Crystal	Space group	Functional	Result
NbS2Br2	#2	r2SCAN+rVV10	calculated band gap 1.7 eV
GaBiTeO6	#163	a calculation of effective masses (r2SCAN on HSE06's structure, without spin-orbit coupling)	hole mass in the lightest direction 0.49 mₑ; hole mass in the heaviest direction 0.79 mₑ; holes' distance to the next band at their edge 1.33 eV; electrons' least distance to the next band, among the states near their edge 1.03 eV; holes' least distance to the next band, among the states near their edge 1.10 eV; distance from the electrons' edge to the other spin's 0.00 eV
PdBaSb2	#63	r2SCAN+rVV10	density 7.23 g/cm³; energy above competing phases -31 meV/atom; cohesive energy 3.98 eV/atom; states at Fermi level 0.29 per eV per atom
ZnAlCl4	P-3	HSE06 hybrid DFT	calculated band gap 4.4 eV